tetragonal TaVS5 (space group I4mm), external pressure of 1.5 GPa by DFT (PBEsol) => electronic density of states near the Fermi level (within about 0.2 eV) 0.558 states/eV per atom
Pt4NiSi5 (space group P3m1) by revTPSS => electronic density of states near the Fermi level (within about 0.2 eV) 0.365 states/eV per atom
cubic ScMg3 (space group Pm-3m) by DFT (PBEsol) => electronic density of states near the Fermi level (within about 0.2 eV) 0.905 states/eV per atom, mean Fermi speed 4.291 10⁵ m/s, polycrystalline shear modulus in the Voigt-Reuss-Hill approximation 16.93 GPa, E_VRH 45.17 GPa, elastic constant C11 48.66 GPa, elastic constant C12 43.56 GPa
beta-tin Si (space group I41/amd), +4.5% uniaxial deformation along [110], cell otherwise fixed by DFT (PBE) => electronic density of states near the Fermi level (within about 0.2 eV) 0.365 states/eV per atom, mean Fermi speed 12.68 10⁵ m/s, strain energy 20.64 meV/atom, uniaxial stress (tension positive) 8.961 GPa
AlB2-type TaB2 (space group P6/mmm) by DFT (PBE) => electronic density of states near the Fermi level (within about 0.2 eV) 0.339 states/eV per atom, mean Fermi speed 8.577 10⁵ m/s, orientationally averaged unscreened plasma frequency 9.009 eV, ħω_p,ab 8.871 eV, ωp ∥ c 9.279 eV, orientation-averaged ρλ product 5.822 10⁻¹⁶ Ω m²
LaRu3Si2 (space group P6/mmm), +4.5% biaxial strain in the (0001) plane by DFT (r2SCAN) => electronic density of states near the Fermi level (within about 0.2 eV) 0.446 states/eV per atom
orthorhombic HfZrTi2N4 (space group Cmmm), +1.5% isotropic strain within the (001) plane by DFT (PBEsol) => electronic density of states near the Fermi level (within about 0.2 eV) 0.436 states/eV per atom
orthorhombic TiNi2Zn (space group Pmmm) by DFT (r2SCAN) => electronic density of states near the Fermi level (within about 0.2 eV) 0.731 states/eV per atom, mean Fermi speed 3.482 10⁵ m/s
monoclinic Ta2W2MoN5 (space group C2) by DFT (PBEsol) => electronic density of states near the Fermi level (within about 0.2 eV) 0.407 states/eV per atom
GeSSe (space group P3m1), -2% uniaxial strain along [11-20] by DFT-LDA => electronic density of states near the Fermi level (within about 0.2 eV) 0.205 states/eV per atom, strain energy 2.790 meV/atom, uniaxial stress (tension positive) -2.330 GPa
D022-TiGa3 (space group I4/mmm) by DFT-LDA => electronic density of states near the Fermi level (within about 0.2 eV) 0.346 states/eV per atom, mean Fermi speed 5.630 10⁵ m/s
rhombohedral RuCo3Si4 (space group R3) by DFT (PBE) => electronic density of states near the Fermi level (within about 0.2 eV) 0.562 states/eV per atom, spin polarization near EF -48.98 %, maximum atom-resolved spin moment 0.292 Bohr magnetons
PbRuO3 (space group I4/mcm) by LAK => electronic density of states near the Fermi level (within about 0.2 eV) 0.327 states/eV per atom, spin polarization near EF -65.37 %, maximum atom-resolved spin moment 1.362 Bohr magnetons
orthorhombic AuAg2Sn3 (space group Fmm2), -3% uniaxial deformation along [100], cell otherwise fixed by DFT (PBEsol) => electronic density of states near the Fermi level (within about 0.2 eV) 0.335 states/eV per atom, uniaxial stress (tension positive) -4.503 GPa
WReS3Se, atomically thin sheet by DFT (PBE) => electronic density of states near the Fermi level (within about 0.2 eV) 0.525 states/eV per atom
orthorhombic HfZr2N3 (space group Immm), +1% isotropic strain within the (100) plane by DFT (r2SCAN) => electronic density of states near the Fermi level (within about 0.2 eV) 0.319 states/eV per atom, strain energy 3.950 meV/atom, average in-plane stress (tensile positive) 5.096 GPa
tetragonal KSnO3 (space group P4mm), +3.6% shear, axes [100] and [001] by DFT (PBEsol) => electronic density of states near the Fermi level (within about 0.2 eV) 0.959 states/eV per atom, strain energy 1.468 meV/atom, shear stress component 0.792 GPa
TaNbAl6 (space group Cmmm), -2.25% biaxial strain in the (010) plane by DFT (PBE) => electronic density of states near the Fermi level (within about 0.2 eV) 0.134 states/eV per atom
orthorhombic ZrSi2C2Sn (space group Imm2) by DFT (PBE) => electronic density of states near the Fermi level (within about 0.2 eV) 0.519 states/eV per atom
VMoGeSi3 (space group Amm2), at 3 GPa by optB88-vdW => electronic density of states near the Fermi level (within about 0.2 eV) 0.364 states/eV per atom
cubic Zn2Ge (space group Fd-3m), lattice fixed to that of Au2Ge by rev-vdW-DF2 (remark: doubtful) => electronic density of states near the Fermi level (within about 0.2 eV) 0.366 states/eV per atom
rhombohedral Se (space group R-3m), external pressure of 1 GPa by DFT (r2SCAN) => electronic density of states near the Fermi level (within about 0.2 eV) 0.448 states/eV per atom, mean Fermi speed 17.01 10⁵ m/s
orthorhombic Fe3Co2Ni (space group Cmmm), +1.5% isotropic strain within the (010) plane by DFT (PBE) => electronic density of states near the Fermi level (within about 0.2 eV) 0.991 states/eV per atom, spin polarization near EF -71.46 %, maximum atom-resolved spin moment 2.771 Bohr magnetons, average in-plane stress (tensile positive) 4.179 GPa
orthorhombic CoNiGeSi (space group Pmm2), biaxially strained by -3% in the (100) plane, cell otherwise fixed by rev-vdW-DF2 (remark: doubtful: it relaxed to a cell whose proportions differ from the given one's by over 8%) => electronic density of states near the Fermi level (within about 0.2 eV) 0.552 states/eV per atom, mean Fermi speed 3.102 10⁵ m/s, strain energy 27.95 meV/atom, average in-plane stress (tensile positive) -13.14 GPa
hexagonal MoVN2 (space group P-6m2) by AM05 => electronic density of states near the Fermi level (within about 0.2 eV) 0.385 states/eV per atom, mean Fermi speed 3.801 10⁵ m/s
tetragonal CuS (space group P42/mmc), +1% strain applied along the [110] axis by DFT (PBEsol) => electronic density of states near the Fermi level (within about 0.2 eV) 0.393 states/eV per atom, mean Fermi speed 6.234 10⁵ m/s
tetragonal Ba2RuTaO6 (space group P4/mmm) by DFT (PBE) => electronic density of states near the Fermi level (within about 0.2 eV) 0.290 states/eV per atom, spin polarization near EF -30.85 %, maximum atom-resolved spin moment 0.580 Bohr magnetons
monoclinic RuCo3 (space group C2/m) by DFT (r2SCAN) => electronic density of states near the Fermi level (within about 0.2 eV) 0.724 states/eV per atom, mean Fermi speed 3.660 10⁵ m/s, spin polarization near EF -24.42 %, maximum atom-resolved spin moment 1.959 Bohr magnetons
orthorhombic HfTi3CN3 (space group Amm2) by rVV10 => electronic density of states near the Fermi level (within about 0.2 eV) 0.345 states/eV per atom
hexagonal Ti2Sn (space group P63/mmc), external pressure of 7.5 GPa by SCAN (remark: doubtful) => electronic density of states near the Fermi level (within about 0.2 eV) 0.387 states/eV per atom
Cu3Au-type SnPt3 by r2SCAN+rVV10 => electronic density of states near the Fermi level (within about 0.2 eV) 0.278 states/eV per atom, mean Fermi speed 3.259 10⁵ m/s
monoclinic RuCoB2 (space group P21/m) by WC => electronic density of states near the Fermi level (within about 0.2 eV) 0.529 states/eV per atom